Computed values

| Compound | Symmetry | Case | Theory | Remark | Surface energy [J/m^2] |
|---|---|---|---|---|---|
| Nb3W2Mo4 | P-3m1 | (10-10) surface plane, 15.5-Å-thick slab | HISS | doubtful: it includes the strain energy of another functional's geometry | 3.61 |
| Fe2PtNi4 | Cm | (0 1 0) surface plane, 5.1-Å-thick slab | EAM (force field) | - | 2.27 |
| SnPtO4 | I41md | (1 1 0) surface plane, 9.3-Å-thick slab | HISS+SOC | doubtful: it includes the strain energy of another functional's geometry | 1.91 |
| Sc6GeTe5 | C2/m | (0 1 0) surface plane, 12.2-Å-thick slab | r2SCAN meta-GGA | - | 0.64 |
| Zr4C2SbS | P-6m2 | (11-20) surface plane, 8.5-Å-thick slab | r2SCAN meta-GGA | - | 1.97 |
| Li2HCl | R-3m | (11-20) surface plane, 11.6-Å-thick slab | PET-OMat-S+D3(BJ) (machine-learned potential) | - | 0.48 |
| Li3SbO4 | P2/c | (010) surface, 12.2 Å film | rSCAN | doubtful: it includes the strain energy of another functional's geometry | 2.17 |
| C54 TiGe2 | - | (1 1 0) surface plane, 6.5-Å-thick slab | HSE12 | doubtful: it includes the strain energy of another functional's geometry | 1.35 |
| Mo2Ru3Ni | P-6m2 | (11-20) surface plane, 8.2-Å-thick slab | MACE-MPA-0 (machine-learned potential) | - | 2.66 |
| BaCuBiAs | P4/nmm | (100) surface, 6.5 Å film | r2SCAN meta-GGA | doubtful: it includes the strain energy of another functional's geometry | 0.68 |
| Ag3Al7 | C2/m | (1 1 0) surface plane, 8.7-Å-thick slab | HSEsol | doubtful: it includes the strain energy of another functional's geometry | 0.96 |
| La2NiAgZn | P21/m | (0 1 0) surface plane, 9.0-Å-thick slab | HSE06 hybrid DFT | doubtful: it includes the strain energy of another functional's geometry | 0.94 |